PBEsol on HSE06 geometries gives vanadium (V, which isn't a vacancy) on Si's site next to a vacancy of C in 4H-SiC (P63mc) (4H polytype, charge +1, spin 1, on the hexagonal site of C and the hexagonal site of Si, about C3v symmetry, nucleus: C with 4 Si at 1.86 to 1.91 Å, 3.48 Å from the atom with the most spin, mean of 6 alike) an isotropic ¹³C hyperfine coupling constant of 3.29 MHz, a b(¹³C) (where A∥ = a + 2b) of 1.58 MHz and a net spin within the atom's Voronoi cell of 0.028 electrons.
PBEsol on HSE06 geometries predicts that C on N's site next to interstitial H in BN (F-43m) (charge -1, spin 1/2, about Cs symmetry, nucleus: C with 4 B at 1.52 to 1.56 Å, part of the defect, 1.52 Å from the atom with the most spin) (remark: this charge is never the stable one) has an isotropic ¹³C hyperfine coupling constant of -6.81 MHz, a b(¹³C) (where A∥ = a + 2b) of 2.63 MHz and a net spin within the atom's Voronoi cell of 0.018 electrons.
r2SCAN on HSE06 geometries gives a Co substitutional in carbon (Fd-3m) (charge -1, spin 1, about C3v symmetry, nucleus: C with 3 C at 1.51 to 1.52 Å and 1 Co at 1.76 Å, 1.76 Å from the atom with the most spin) (remark: in a test radical the isotropic part was over 25% off the all-electron value) an isotropic ¹³C hyperfine coupling constant of -17.6 MHz and a b(¹³C) (where A∥ = a + 2b) of -1.64 MHz.
HSE06 gives a defect pair of C replacing O and C replacing O in corundum (aluminum oxide) (charge -1, spin 1/2, about C1 symmetry, nucleus: C with 1 C at 1.59 Å and 4 Al at 1.92 to 2.13 Å, part of the defect, 1.59 Å from the atom with the most spin) an isotropic ¹³C hyperfine coupling constant of 2.59 MHz, a b(¹³C) (where A∥ = a + 2b) of 19.3 MHz, a net spin within the atom's Voronoi cell of 0.176 electrons, a Ns↑ − Ns↓ in the atom's PAW sphere of 0.003 electrons and a Np↑ − Np↓ in the atom's PAW sphere of 0.094 electrons.
DD-PBE0 on HSE06 geometries gives a defect pair of F replacing O and C replacing O in o-hafnia (Pca2₁) (charge 0, spin 1/2, on the O site with 3 Hf at a mean 2.10 Å and the O site with 4 Hf at a mean 2.18 Å, about C1 symmetry, nucleus: C with 4 Hf at 2.14 to 2.23 Å, part of the defect and with the most spin) (remark: this charge is never the stable one; the electron may be partly the host's own) an isotropic ¹³C hyperfine coupling constant of 30.0 MHz, a b(¹³C) (where A∥ = a + 2b) of 58.7 MHz and a net spin within the atom's Voronoi cell of 0.675 electrons.